[DFT (LDA)] indium monotelluride (InTe) (space group Fm-3m), I_Te center, substituted fraction x = 1/16: density of electronic states g(E) within roughly 0.4 eV on either side of the Fermi level = 0.478 states/eV per atom
[r²SCAN+D3(BJ)-ATM] Cd2ZnSe3 (010) (space group Imm2), d_slab = 12.6 Å: surface energy = 0.47 J/m²
[DFT-PBEsol] PtNi8 (space group I4/mmm): theoretical VBM–CBM gap = 0.00 eV
[DFT-HSE06] Mg5VO6 (space group C2/m), neutral F_i center, calculated in a cell of 36 atoms: theoretical occupied-unoccupied gap = 0.444 eV, total spin moment per cell = 8 μ_B, maximum atom-resolved spin moment = 2.381 μ_B
[DFT-HSE06] Ta4W5 (space group I4/mmm), vanadium substituting for W (next to 8 W), substituted fraction x = 1/15: density of electronic states g(E) within roughly 0.4 eV on either side of the Fermi level = 0.635 states/eV per atom
[r²SCAN+D3(BJ)] VAl4O7 (space group Cmcm), Ta_V center, substituted fraction x = 1/4 (remark: doubtful: it includes the strain energy of another functional's geometry): energy of substitution = 2.94 eV
[DFT-r2SCAN] Y2Ni4SnGe3 (space group P-4m2), neutral Ge_i center, vs. pure elements, 30 atoms/cell: defect formation energy = 2.41 eV
[SCAN+rVV10] YScN2 (space group C2), S substituting for N (site 1 of 3), 1 in 24 (remark: doubtful: it includes the strain energy of another functional's geometry): energy of substitution = 0.28 eV
[DFT-r2SCAN] Zr2Ag4Zn3 (001) (space group Fmmm), d_slab = 20.1 Å: workfunction = 4.57 eV
[DFT-HSE06] Al2BP3, (100) film, ~7 Å thick, indexed on the ordered crystal's axes, outermost P replaced by N: ionization potential = 5.19 eV
[optB88-vdW] Y2SSeH2 (11-20) (space group P-3m1), d_slab = 5.6 Å: ionization potential = 5.08 eV
[MACE-MPA-0 (machine-learned potential)] SnGe11 (space group P31m), neutral Sn_Ge center (site 1 of 5), 36-atom host supercell, Ge-rich regime: defect formation energy = 0.05 eV
[DFT (LDA)] rock-salt neptunium arsenide (001), d_slab = 8.6 Å: workfunction = 3.80 eV
[DFT-r2SCAN] RbAgHgTe2 (space group C2/m): formation enthalpy = -0.53 eV per atom
[DFT-HSE06] HfZr3O (space group R-3m), F_O center, substituted fraction x = 1/7: density of electronic states g(E) within roughly 0.4 eV on either side of the Fermi level = 0.575 states/eV per atom
[DFT-PBEsol] Co4ZnGa3 (space group P4/mmm), neutral V_Co center (next to 8 Ga), calculated in a cell of 32 atoms (remark: doubtful): total spin moment per cell = 0.551 μ_B
[PET-OMat-S (machine-learned potential)] CoPd3Zr2Si4 (space group C222): S-wave velocity of the polycrystalline material = 2.917 km/s, Debye temperature (elastic) = 391.4 K
[r²SCAN+D3(BJ)] Nb14WPt (space group Cmmm): density of electronic states g(E) within roughly 0.4 eV on either side of the Fermi level = 0.967 states/eV per atom
[WC] ordered AlAs0.5Sb0.5 (space group Pm), Cd_Al center (site 5 of 6), 8.33% Cd doping (remark: doubtful): total spin moment per cell = 0.377 μ_B, maximum atom-resolved spin moment = 0.041 μ_B
[DFT-PBEsol] Pt5Cu4 (110) (space group I4/mmm), d_slab = 11.4 Å: workfunction = 5.51 eV
[DFT-r2SCAN] BaZn2Bi2 (space group P-3m1), Li_Zn center, substituted fraction x = 1/12: cell parameter a = 4.702 Å, c lattice constant = 8.143 Å, mean dopant–neighbour distance over the 4 closest atoms = 2.860 Å, volume change per atom = 0.100 %
[DFT-r2SCAN] Mn2Cl2BrI (space group Cm), neutral Br_I center, calculated in a cell of 24 atoms: total spin moment per cell = 0.000 μ_B, maximum atom-resolved spin moment = 4.526 μ_B
[DFT-r2SCAN] ordered Hf0.75Zr0.25Fe (space group P4/mmm): mean atomic volume = 15.4 A^3/atom
[DFT-HSE06] TeS (space group P1), Se substituting for S (site 3 of 3), 1 in 12: theoretical largest eigenvalue gap in the neighborhood of the Fermi level = 1.177 eV, theoretical occupied-unoccupied gap = 1.177 eV
[WC] Cu5O8 (space group F-43m) (remark: doubtful: it includes the strain energy of another functional's geometry): formation enthalpy = -0.31 eV per atom
[MACE-MPA-0 (machine-learned potential)] Mg2Rh2Si (space group P4/mbm): c44 = 39.36 GPa, ω_max(Γ) of the simulation cell = 358.4 cm^-1, VRH Poisson's ratio = 0.345, longitudinal wave velocity of the polycrystalline aggregate = 5.263 km/s, S-wave velocity of the polycrystalline material = 2.563 km/s, Debye temperature (elastic) = 339.5 K
[rev-vdW-DF2] PbCdSe2 (space group C2/m), In_Pb center (site 1 of 2), substituted fraction x = 1/12 (remark: doubtful: it includes the strain energy of another functional's geometry): energy of substitution = 0.45 eV
[DFT (LDA)] Zn3STe2 (space group P63mc), neutral S-on-Te antisite (site 1 of 2), 36-atom cell, from the pure elements (remark: doubtful: it includes the strain energy of another functional's geometry): defect formation energy = -0.92 eV
[DFT-r2SCAN] NbRuRhPt (space group Pmmm), neutral V_Rh center, calculated in a cell of 32 atoms: density of electronic states g(E) within roughly 0.4 eV on either side of the Fermi level = 0.629 states/eV per atom
[PBEsol+DMFT] Hf2ZrNbN4 (space group R-3m): maximum dynamically screened moment of a d shell in the paramagnetic state = 0.135 μ_B, instantaneous d-shell moment (maximum over sites) = 1.610 μ_B, quasiparticle mass renormalization = 1.052
[LAK] SrSnO3 (space group Imma), Ba substituting for Sr, 25% Ba: optical reflectance for 589 nm light = 11.07 %, n at 589 nm = 1.997, optical extinction coefficient at a wavelength of 589 nm = 0.000, n at 193 nm = 2.313, optical extinction coefficient at a wavelength of 193 nm = 0.276
[DFT-PBEsol] NiRhF6 (space group R-3), O_F center, 4.17% O doping (remark: doubtful: the moment doesn't fit the electron count, so bands are partly filled on this k-mesh): density of electronic states g(E) within roughly 0.4 eV on either side of the Fermi level = 0.690 states/eV per atom, near-EF spin polarization = -32.11 %, total spin moment per cell = 8.722 μ_B, maximum atom-resolved spin moment = 1.733 μ_B